1. Y3NiIn5 [P31m], neutral Y vacancy, 27-atom cell, from the pure elements: r²SCAN+rVV10 ΔE_f 3.26 eV
2. CoAu2Zn5 (100) [I4/mmm, #139], film thickness 7.9 Å: HSEsol mean density of states in a window of roughly ±0.2 eV centred on E_F 0.250 states/eV per atom
3. SrPt4Ga2 (001) [P4_2/mnm, #136], film thickness 6.0 Å: r²SCAN+SOC vacuum work function 4.18 eV
4. NbRu2Fe [Fm-3m], neutral Ru vacancy, 32-atom cell, from the pure elements: SevenNet-l3i5 (machine-learned potential) ΔE_f 1.60 eV